Simulation summary

| Crystal | Case | Theory | Remark | ⁷¹Ga QCC (C_Q) [MHz] | η_Q |
|---|---|---|---|---|---|
| amorphous phase of InGaZnO₄ (3 K/ps quench) | Ga atom (bonded to 4 O; 2.69 Å from the defect) at an O vacancy (charge +2; the missing O was bonded to 2 In, 1 Ga and 1 Zn; nearest metals In at 2.3 Å, Zn at 2.4 Å, In at 2.4 Å, Ga at 2.7 Å and Zn at 3.2 Å) | DFT (r2SCAN) | such values missed their lab check; a learned potential made the glass | 33.6 | 0.51 |